DFT results

According to CAM-B3LYP, HfSeS (space group P3m1) (1 + 1 superlattice) has a theoretical E_gap of 4.03 eV.
According to rVV10, Hf3PtSe6Te2 (space group P2/m) has a lowest zone-center optical phonon frequency (negative if imaginary) of -76.52 cm-1.
According to DFT (r2SCAN), BaPdTe (space group F-43m) (on the lattice of CaPdTe) has a mean nearest-neighbour (NN) spacing of 2.881 angstrom and a mean bond length between the Ba site and its 4 nearest neighbours of 2.881 angstrom.
According to DFT-PBEsol, Ra2LaSbO6 (space group R-3) (on the lattice of Ra2LaBiO6) has a lowest zone-center optical phonon frequency (negative if imaginary) of 27.87 cm-1, a mean high-frequency relative permittivity of 4.481, a long-wavelength refractive index n_∞ averaged over polarisation directions of 2.117 and an optical anisotropy Δn (n_e − n_o) of -0.005.
According to DFT (LDA), TaZrS3Te (space group P3m1) has an average DOS within approximately ±0.2 eV of the Fermi level of 0.568 states/eV per atom.
At the DFT-PBEsol level, ScPdCdZn (space group F-43m) shows a bulk modulus K of 108 GPa.
According to r2SCAN+SOC, Hf3TiC2Ge2 (space group P3m1) has a heat of formation of -0.90 eV/atom.
According to HSE03, Mn2AuGe (space group P4/mmm) has a lowest zone-center optical phonon frequency (negative if imaginary) of 56.46 cm-1.
According to DD-RSH-CAM, RbInMo2O8 (space group P-3m1) has a theoretical lowest direct bandgap of 8.307 eV.
According to PET-MAD-S 1.6 (machine-learned potential), Fr2Rb2Cu3AgTe4 (space group Cm) has a Hill-averaged shear modulus G_H of 15.65 GPa, a Hill-averaged Young's modulus of 39.45 GPa, a maximum phonon frequency at Γ (simulation cell) of 187.7 cm-1, a mixing enthalpy with respect to P-3m1 FrRbAg2Te2 and P-3m1 FrRbCu2Te2 of 10.06 meV per atom, a VRH Poisson's ratio of 0.261 and a polycrystalline P-wave velocity of 2.880 km/s.
At the DFT-PBEsol level, Ca3Te2Se (space group Immm) shows a transverse acoustic velocity v_T in polycrystalline form of 2.547 km/s and a Debye temperature from elastic wave velocities of 273.1 K.
According to WC, Au3NbS3Te (space group R3m) (remark: doubtful: it includes the strain energy of another functional's geometry) has a heat of formation of -0.32 eV/atom.